Calculated properties

| Compound | Symmetry | Theory | Computed smallest direct band-gap energy E$_g$,dir [eV] |
|---|---|---|---|
| tetragonal ordered Ba$_{0.5}$Ca$_{0.5}$YF$_5$ | I4/mmm | HSE06 | 8.95 |